Simulation summary

Ti4Fe [I4/m], (101) facet, 11.0 Å thick layer / MS-PBEl / work function Φ: 3.15 eV
Ta6Mo, (10-11)-oriented film, roughly 8 Å in thickness, a {653} face of the cubic parent, outermost tantalum substituted with hafnium / GGA-PBEsol / work function Φ: 3.70 eV
TaRh2 [Cmcm], (001) surface, 3.9 Å film / r²SCAN / work function Φ: 4.68 eV
YFePdSi2 [I-4m2], (100) facet, 5.9 Å thick layer / PBEsol+SOC (remark: doubtful) / work function Φ: 4.20 eV
Zr2ZnAl [I4/mmm], (100) surface, 8.6 Å film / LDA / work function Φ: 3.49 eV
Ca3Ir2Ge4 [C2/m], (010) facet, 4.3 Å thick layer / GGA-PBEsol / work function Φ: 3.66 eV
Sc5Ru4In [P4/mmm], (101) surface, 9.4 Å film / r2SCAN+rVV10 / work function Φ: 3.66 eV
IrCo [Pnma], (100) facet, 9.1 Å thick layer / HISS (remark: doubtful) / work function Φ: 5.05 eV
Au3Cu2 [C2/m], (001) facet, 4.5 Å thick layer / HSE06 (remark: doubtful: the k-mesh, or the interpolation on it, may be too coarse) / work function Φ: 4.55 eV
YScSb [P4/nmm], (100) facet, 6.4 Å thick layer / GGA-PBEsol / work function Φ: 3.48 eV
Ni2AgCu5 [Pmm2], (110) surface, 10.4 Å film / HSE06 / work function Φ: 4.62 eV
alpha-titanium trichloride [R-3], two-dimensional structure, 1L nanosheet / rev-vdW-DF2 / work function Φ: 5.36 eV
Ta4Nb4Mo, (110)-oriented film, film thickness ~14 Å, plane indexed on the ordered lattice, V replacing the outermost Nb atoms / GGA-PBEsol / work function Φ: 4.55 eV
Y3AlSe2 [Immm], (001) facet, 12.7 Å thick layer / HSE12s / work function Φ: 2.69 eV
SrIr4Ga2Ge4 [I-42m], (001) facet, 13.4 Å thick layer / GGA-PBEsol / work function Φ: 4.79 eV
TaW2S6 [Cm], two-dimensional structure, 1L nanosheet / r2SCAN+D3(BJ) / work function Φ: 5.84 eV